Formula	Case	Theory	Remark	Result
the reaction RuCp2* → Ru(Cp)* + (Cp)* on Ru(0001) precovered with 1.9 (Cp) per nm²	1.59 nm² cell	harmonic transition-state theory on RPBE//rev-vdW-DF2	DFT didn't follow the whole path; may be too fast, as any rise to the separated fragments isn't counted	log10 of the reaction probability per collision from the gas (300 °C, if the layer doesn't block it) -26.9
reaction Cu(hfac)2* → Cu(hfac)* + hfac* on Al-terminated θ-CuAl2(001) precovered with 2.7 CH3 per nm²	1.83 nm² cell, hfac: hexafluoroacetylacetonate	harmonic transition-state theory on RPBE//rev-vdW-DF2	the saddle has no imaginary mode on a rigid slab; the surface itself rearranges; may be too fast, as any rise to the separated fragments isn't counted	log10 of the reaction probability per collision from the gas (300 °C, if the layer doesn't block it) 0.0
dissociation step *Al(CH₃)₃ → *Al(CH₃)₂ + *CH₃ on Br/Mo(110) with 5.3 Br atoms per nm² already on the surface	slab area 1.12 × 10⁻¹⁴ cm² per cell	harmonic transition-state theory on optB88-vdW//rev-vdW-DF2	the same calculation in rev-vdW-DF2 missed its lab check on clean surfaces' barriers; the layer rearranges into a higher form than its reference, and a lower one may exist; may be too fast, as any rise to the separated fragments isn't counted	log10 of the reaction probability per collision from the gas (300 °C, if the layer doesn't block it) -0.2
dissociation step *HCOOH → *HCO + *OH on F/Ir(111) with 11.6 F atoms per nm² already on the surface	slab area 1.03 × 10⁻¹⁴ cm² per cell	harmonic transition-state theory on optB88-vdW//rev-vdW-DF2	the same calculation in rev-vdW-DF2 missed its lab check on clean surfaces' barriers; any barrier to entering the layer is left out	log10 of the reaction probability per collision from the gas (300 °C, if the layer doesn't block it) 0.0
the reaction MoO2Cl2* → MoOCl2* + O* on Si-terminated tetragonal MoSi2(112) precovered with 16.9 Si per nm²	1.24 nm² cell	harmonic transition-state theory on RPBE//rev-vdW-DF2	the layer has a lower arrangement that the search missed; the saddle has no imaginary mode on a rigid slab; the surface itself rearranges; counts from the reactant's rearranged layer; the top may be too high, as its layer is in a higher form than the reactant's; the saddle is mainly another motion than the bond's breaking; may be too fast, as any rise to the separated fragments isn't counted; further bonds break past the saddle	log10 of the reaction probability per collision from the gas (300 °C) -2.6
reaction AlH3(N(CH3)3)* → AlH2(N(CH3)3)* + H* on Al/Sc-terminated Al3Sc(111) precovered with 16.4 Al per nm²	slab area 1.16 × 10⁻¹⁴ cm² per cell	harmonic transition-state theory on rev-vdW-DF2	this method missed its lab check on clean surfaces' barriers; the barrier may be too high, as the path starts above the reactants' lowest state; the surface itself rearranges; may be too fast, as any rise to the separated fragments isn't counted	log10 of the reaction probability per collision from the gas (300 °C) 0.0
the reaction Rh(C2H4)2(Cp)* → Rh(cyclo[CCHCHCHCH])(C2H4)2* + H* on Rh(111) precovered with 3.8 NH per nm²	1.57 nm² cell	harmonic transition-state theory on r2SCAN+rVV10//rev-vdW-DF2	the same calculation in rev-vdW-DF2 missed its lab check on clean surfaces' barriers; any barrier to entering the layer is left out; the slab's lower magnetic state isn't used; may be too fast, as any rise to the separated fragments isn't counted	log10 of the reaction probability per collision from the gas (300 °C, if the layer doesn't block it) 0.0
dissociation of adsorbed CO₂ into CO* and O* on Si-terminated NbSi₂(10-12)	-	harmonic transition-state theory on r2SCAN+rVV10//rev-vdW-DF2	the same calculation in rev-vdW-DF2 missed its lab check on barriers	log10 of the reaction probability per collision from the gas (300 °C) 0.0